Simulation summary

r2SCAN+rVV10 run on 5-coordinate surface site on α-AlF3(01-12), ligand transfer F* + AlCl(CH3)2 → Cl* + AlF(CH3)2, which hands Cl to a top Al atom (originally bonded to 5 F; already with 1 Cl in place of as many F), surface area of 1.92 nm² per cell (remark: other bonds change too; the saddle covers only part of the step; the saddle may be that of another motion) finished: TS Bader partial charge on the reacting F atom = -0.90 e, TS Bader partial charge on the reacting Cl atom = -0.81 e